TiN/Al0.67Sc0.33N/TiN stack in short circuit ((0001)-oriented wurtzite film, Ti-terminated (111) electrodes), 8 cation planes thick, ordered alloy with zigzag chains of the rarer cation, rock-salt TiN strained to fit the film, single domain, with Ga in place of all the outermost cations at its top interface, polarized away from the top interface | r²SCAN+rVV10 (remark: not checked against measurements; the electrode is strained by up to 5.6%; an interface reacted) | out-of-plane strain at the film center relative to bulk with the same in-plane lattice parameters: 1.6 %